First-principles data

Calculations on Ba3Sn2S7 [P21/c] with r2SCAN with spin–orbit coupling yield a valence-band spin splitting Δ_v of 0.00 meV, a valence-band spin-splitting coefficient α of 0.00 eV Å, a spin splitting Δ_CB of 0.00 meV and a CB spin-splitting coefficient α of 0.00 eV Å. Calculations on RbBe2PH2 [Cmcm] with r2SCAN with spin–orbit coupling yield a valence-band spin splitting Δ_v of 0.00 meV, a valence-band spin-splitting coefficient α of 0.00 eV Å, a spin splitting Δ_CB of 0.00 meV and a CB spin-splitting coefficient α of 0.00 eV Å. Calculations on ordered AuInSe1.5S0.5 [C2] with r2SCAN with spin–orbit coupling yield a valence-band spin splitting Δ_v of 150 meV, a spin splitting Δ_CB of 25 meV and a CB spin-splitting coefficient α of 0.34 eV Å. With r2SCAN with spin–orbit coupling, we obtain for Tl3BeCl5 [I4/mcm] a valence-band spin splitting Δ_v of 0.00 meV, a valence-band spin-splitting coefficient α of 0.00 eV Å, a spin splitting Δ_CB of 0.00 meV and a CB spin-splitting coefficient α of 0.00 eV Å. Calculations on Sr2ThS4 [Pbam] with r2SCAN with spin–orbit coupling yield a valence-band spin splitting Δ_v of 0.00 meV, a valence-band spin-splitting coefficient α of 0.00 eV Å, a spin splitting Δ_CB of 0.00 meV and a CB spin-splitting coefficient α of 0.00 eV Å. With r2SCAN with spin–orbit coupling, we obtain for barium orthothiosilicate [Pnma] a valence-band spin splitting Δ_v of 0.00 meV, a valence-band spin-splitting coefficient α of 0.00 eV Å, a spin splitting Δ_CB of 0.00 meV and a CB spin-splitting coefficient α of 0.00 eV Å. Calculations on C24H12B2N4O4 [P-1] with r2SCAN with spin–orbit coupling yield a valence-band spin splitting Δ_v of 0.00 meV, a valence-band spin-splitting coefficient α of 0.00 eV Å, a spin splitting Δ_CB of 0.00 meV and a CB spin-splitting coefficient α of 0.00 eV Å. Calculations on HgScBr3 [R-3] with r2SCAN with spin–orbit coupling yield a valence-band spin splitting Δ_v of 0.00 meV, a valence-band spin-splitting coefficient α of 0.00 eV Å, a spin splitting Δ_CB of 0.00 meV and a CB spin-splitting coefficient α of 0.00 eV Å. With r2SCAN with spin–orbit coupling, we obtain for TlGeAsO6 [P312] a valence-band spin splitting Δ_v of 10 meV and a spin splitting Δ_CB of 0.00 meV. Calculations on K2AgZnCl5 [Cmc21] with r2SCAN with spin–orbit coupling yield a valence-band spin splitting Δ_v of 15 meV, a valence-band spin-splitting coefficient α of 0.18 eV Å and a spin splitting Δ_CB of 0.00 meV. Calculations on Y3NbO7 [P-1] with r2SCAN with spin–orbit coupling yield a valence-band spin splitting Δ_v of 0.00 meV, a valence-band spin-splitting coefficient α of 0.00 eV Å, a spin splitting Δ_CB of 0.00 meV and a CB spin-splitting coefficient α of 0.00 eV Å. With r2SCAN with spin–orbit coupling, we obtain for LaB3O6 [P21/c] a valence-band spin splitting Δ_v of 0.00 meV, a valence-band spin-splitting coefficient α of 0.00 eV Å, a spin splitting Δ_CB of 0.00 meV and a CB spin-splitting coefficient α of 0.00 eV Å.